DFT results

[r²SCAN + Boltzmann transport with a constant mean free path] half-Heusler MgCuSb (F-43m), r2SCAN structure (remark: not checked against measurements): orbital magnetoresistance with the field perpendicular to the current (three-axis average, field × mean free path = 100 T nm) = 2.6 %, orbital magnetoresistance with the field perpendicular to the current (three-axis average, field × mean free path = 1000 T nm) = 100 %, ordinary (orbital) longitudinal magnetoresistance averaged over three axes at a field–mean-free-path product of 100 T nm = 1.6 %, ordinary (orbital) longitudinal magnetoresistance averaged over three axes at a field–mean-free-path product of 1000 T nm = 24 %
[r²SCAN + SOC + Boltzmann transport with a constant mean free path] tetragonal ScAg4 (I4/m), r2SCAN lattice parameters and atomic positions (remark: not checked against measurements): orbital magnetoresistance with the field perpendicular to the current (three-axis average, field × mean free path = 100 T nm) = 1.1 %, orbital magnetoresistance with the field perpendicular to the current (three-axis average, field × mean free path = 1000 T nm) = 30 %, ordinary (orbital) longitudinal magnetoresistance averaged over three axes at a field–mean-free-path product of 100 T nm = 0.64 %, ordinary (orbital) longitudinal magnetoresistance averaged over three axes at a field–mean-free-path product of 1000 T nm = 15 %